Computed values

Formula & System & Method & Remark & Lowest eigenvalue of ε(0) & Middle principal value of the diagonalised static permittivity tensor & Largest principal component of the total (electronic + ionic) static dielectric tensor \\
\hline
anatase TiO$_{2}$ co-doped with 1 Lu and 1 Ta on Ti sites per 8 formula units & lowest arrangement found, stress-free, space group P-4, the ideal anatase cell's axes a ≤ b, single domain at 0 K and fixed strain & DFT (LDA) & the same calculation in r2SCAN+rVV10 missed its lab check; a very soft mode makes the permittivity uncertain along one axis; functionals disagree over twofold along one direction; functionals disagree on whether it's polar & 20.2 & 241 & 241 \\
TiO$_{2}$ with a rutile-type crystal structure & (111) film at -3% biaxial strain, space group Cm, the ideal rutile cell's axes a ≤ b, single domain at 0 K and fixed strain & DFT (LDA) & the same calculation in r2SCAN+rVV10 missed its lab check; a very soft mode makes the permittivity uncertain normal to the film; functionals disagree over twofold along one direction; functionals disagree on how polar it is; the cell is polar, so this may be a frozen ferroelectric's response; undoped rutile TiO2 comes out much too soft & 81.2 & 137 & 1160 \\
Zr-substituted rutile TiO$_{2}$ (1 Zr_Ti per 16-f.u. cell) & stress-free, space group Fmmm, the ideal rutile cell's axes a ≤ b, single domain at 0 K and fixed strain & r2SCAN+rVV10 with PBEsol's Born charges and ε∞ & this method missed its lab check; a very soft mode makes the permittivity uncertain along one axis; functionals disagree over twofold along one direction; functionals disagree on whether it's polar; its symmetry isn't settled; undoped rutile TiO2 comes out much too soft & 580 & 2580 & 2940 \\
Sr$_{4}$Ti$_{3}$O$_{10}$ in the Ruddlesden-Popper structure & (001) film at -1% biaxial strain, space group Cmce, the ideal Ruddlesden-Popper cell's axes a ≤ b, single domain at 0 K and fixed strain & DFT (LDA) & the same calculation in r2SCAN+rVV10 missed its lab check & 40.0 & 103 & 106 \\
4-formula-unit SrTiO$_{3}$ perovskite supercell with 1 Hf substituted for Ti & stress-free, space group P1, pseudocubic axes a ≤ b ≤ c, single domain at 0 K and fixed strain & r2SCAN+rVV10 with PBEsol's Born charges and ε∞ & this method missed its lab check; a very soft mode makes the permittivity uncertain along one axis; functionals disagree over twofold along one direction; the cell is polar, so this may be a frozen ferroelectric's response; its symmetry isn't settled; omits the quantum motion that keeps real SrTiO3 non-polar & 46.9 & 245 & 336 \\
periodic (110) heterostructure of rutile-structured TiO$_{2}$ and SiO$_{2}$ & 3 and 1 cation planes in turn, stress-free, space group Pmma, the ideal rutile cell's axes a ≤ b, single domain at 0 K and fixed strain & r2SCAN+rVV10 with PBEsol's Born charges and ε∞ & this method missed its lab check; functionals give different space groups; undoped rutile TiO2 comes out much too soft & 43.4 & 69.3 & 186 \\
Ba$_{3}$Hf$_{2}$O$_{7}$ in the Ruddlesden-Popper structure & (001) film at +2% biaxial strain, space group Cmcm, the ideal Ruddlesden-Popper cell's axes a ≤ b, single domain at 0 K and fixed strain & DFT (LDA) & not checked against measurements; functionals give different space groups & 19.8 & 55.2 & 79.5 \\
rutile TiO2 with 1 Ge for Ti in 8 formula units & (110) film at -2% biaxial strain, space group C2/m, the ideal rutile cell's axes a ≤ b, single domain at 0 K and fixed strain & DFT-PBEsol & the same calculation in r2SCAN+rVV10 missed its lab check; for one orientation of the dopants; undoped rutile TiO2 comes out much too soft & 46.7 & 61.4 & 70.0 \\
anatase-phase TiO$_{2}$ with tantalum substituting for 4 of the titanium atoms and 1 titanium vacancy in 16 formula units & lowest arrangement found, stress-free, space group P-4m2, the ideal anatase cell's axes a ≤ b, single domain at 0 K and fixed strain & r2SCAN+rVV10 with PBEsol's Born charges and ε∞ & this method missed its lab check; functionals disagree over twofold along one direction; functionals disagree on whether it's polar & 23.3 & 112 & 112 \\
TiO$_{2}$:Y (rutile, 2 Y_Ti + 1 V_O in 8 f.u.) & lowest arrangement found, (101) film clamped to the lattice of IrO2, space group P1, the ideal rutile cell's axes, single domain at 0 K and fixed strain & DFT (LDA) & the same calculation in r2SCAN+rVV10 missed its lab check; the rutile cell is partly reconstructed; the cell is polar, so this may be a frozen ferroelectric's response; undoped rutile TiO2 comes out much too soft & 21.7 & 33.3 & 57.6 \\
perovskite-structured SrTiO$_{3}$ & (111) film clamped to the lattice of SrRuO3, space group Cc, pseudocubic axes a ≤ b ≤ c, single domain at 0 K and fixed strain & r2SCAN+rVV10 with PBEsol's Born charges and ε∞ & this method missed its lab check; functionals disagree over twofold along one direction; functionals disagree on whether it's polar; the cell is polar, so this may be a frozen ferroelectric's response; omits the quantum motion that keeps real SrTiO3 non-polar & 240 & 620 & 640 \\
periodic (110) heterostructure of rutile-structured TiO$_{2}$ and GeO$_{2}$ & 2 and 2 cation planes in turn, stress-free, space group Pmma, the ideal rutile cell's axes a ≤ b, single domain at 0 K and fixed strain & r2SCAN+rVV10 with PBEsol's Born charges and ε∞ & this method missed its lab check; the soft mode is very sensitive to the pseudopotentials; undoped rutile TiO2 comes out much too soft & 26.3 & 46.6 & 132 \\
rutile TiO2 with 1 Hf for Ti in 8 formula units & (101) film clamped to the lattice of MoO2, space group P1, the ideal rutile cell's axes, single domain at 0 K and fixed strain & r2SCAN+rVV10 with PBEsol's Born charges and ε∞ & this method missed its lab check; for one orientation of the dopants; the cell is polar, so this may be a frozen ferroelectric's response; undoped rutile TiO2 comes out much too soft & 73.7 & 154 & 171 \\
8-formula-unit SrTiO$_{3}$ perovskite supercell with 7 Ca substituted for Sr & one quasi-random cell, stress-free, space group Pm, pseudocubic axes a ≤ b ≤ c, single domain at 0 K and fixed strain & DFT (LDA) & the same calculation in r2SCAN+rVV10 missed its lab check; functionals disagree over twofold along one direction; functionals disagree on how polar it is; the cell is polar, so this may be a frozen ferroelectric's response; omits the quantum motion that keeps real SrTiO3 non-polar & 178 & 180 & 260 \\
TiO$_{2}$ (anatase, 8 f.u.) with 2 of the Ti sites occupied by Gd and 1 of the O sites vacant & lowest arrangement found, stress-free, space group P1, the ideal anatase cell's axes a ≤ b, single domain at 0 K and fixed strain & DFT-PBEsol & the same calculation in r2SCAN+rVV10 missed its lab check; the anatase cell is probably only metastable; the anatase cell is partly reconstructed & 18.1 & 22.5 & 26.8 \\
perovskite-structured CaTiO$_{3}$ & (110) film at -2% biaxial strain, space group Pnma, pseudocubic axes a ≤ b, single domain at 0 K and fixed strain & r2SCAN+rVV10 with PBEsol's Born charges and ε∞ & this method missed its lab check; a very soft mode makes the permittivity uncertain normal to the film; functionals disagree over twofold along one direction; r2SCAN+rVV10 overestimates undoped CaTiO3's permittivity & 77.8 & 385 & 680 \\